At the DFT-r2SCAN level, a Ga vacancy with added 3 H near the interface of Al2O3 on As-terminated In0.5Ga0.5As(001) (5.4 Å into the In0.5Ga0.5As from interface 1, the upper As-terminated (001) face of In0.5Ga0.5As against Al2O3) (remark: one site in one model; one charge is only metastable; the same calculation in HSE06 missed its lab check) shows a trap energy E_T − E_V for the +2/+1 transition, with respect to the In₀.₅Ga₀.₅As valence band of -0.23 eV, a trap energy E_T − E_V for the +2/0 transition, with respect to the In₀.₅Ga₀.₅As valence band of -0.45 eV and a trap energy E_T − E_V for the +1/0 transition, with respect to the In₀.₅Ga₀.₅As valence band of -0.68 eV.